First-principles data

At the r2SCAN+rVV10 level, Ba$_{2}$MnPt$_{3}$Sb$_{4}$ (P$\bar{4}$m2) shows a shortest Pt–Sb bond length of 2.69 angstrom, a shortest Mn–Sb bond length of 2.76 angstrom and a shortest Ba–Sb bond length of 3.58 angstrom.
At the r2SCAN+rVV10 level, C$_{16}$H$_{19}$BrO$_{3}$S (P$\bar{1}$) shows a formation energy per atom of -0.2 eV/atom.
At the r2SCAN level, VAs (I41md) shows a main component V$_{zz}$ of the EFG tensor at V of 1.62 ×10²¹ V/m², a η of the EFG at V of 0.02, a size of the V NMR quadrupolar coupling C$_{Q}$ of 2.04 MHz, a maximum vanadium nuclear quadrupole resonance (NQR) frequency of 0.436 MHz, a main component V$_{zz}$ of the EFG tensor at As of 3.61 ×10²¹ V/m² and a η of the EFG at As of 0.55.
According to r2SCAN, VNi$_{9}$In$_{2}$ (P4/mmm) has a main component V$_{zz}$ of the EFG tensor at V of 0.70 ×10²¹ V/m², a η of the EFG at V of 0.00, a size of the V NMR quadrupolar coupling C$_{Q}$ of 0.881 MHz, a maximum vanadium nuclear quadrupole resonance (NQR) frequency of 0.189 MHz, a main component V$_{zz}$ of the EFG tensor at In of 0.63 ×10²¹ V/m² and a η of the EFG at In of 0.00.
At the r2SCAN+U+rVV10 level, Li$_{2}$HgMnBr$_{6}$ (R3) shows an effective mass of holes in the a–b plane of 2.7 m_0 and an effective mass of holes in the c direction of 1.9 m_0.
According to r2SCAN, ordered V$_{3}$Sn$_{0.5}$Si$_{0.5}$ (Pm$\bar{3}$) has an optical reflectivity R at 450 nm of 56 %, an optical reflectivity R at 550 nm of 56 %, an optical reflectivity R at 633 nm of 62 % and an optical reflectivity R at 650 nm of 62 %.
At the r2SCAN level, La$_{2}$Zn$_{3}$InAl$_{4}$ (P$\bar{4}$m2) shows a bare conduction-electron plasma energy E$_{p}$ of 3.78 eV, a lowest bare plasma energy over all polarisations of 2.90 eV, a lowest plasmon frequency of 13.04 eV, a solar absorptance of an opaque sample of 40 %, a visible light transmittance of a 10 nm film of 17 % and a spectral width of the hyperbolic regime of 0.00 eV.
At the r2SCAN+rVV10 level, C14H16O8S (P21) shows a mean atomic volume of 9 Å3/atom.
According to r2SCAN, BaSrZn$_{5}$ (Pnma) has a mean atomic volume of 23 Å3/atom.
According to r2SCAN, ZnInGa2 (P21/m) has a resistivity–mean free path product along the worst axis of 10.2 ×10⁻¹⁶ Ω m².
At the r2SCAN level, the 237Np Mössbauer spectrum of NpGe3 (Pm-3m) shows a neptunium isomer shift referenced to NpAl$_{2}$ of 10 mm/s.
At the r2SCAN level, CsZnPO$_{4}$ (Pna2$_{1}$) shows an electronic band gap at the r2SCAN level without SOC of 4.77 eV.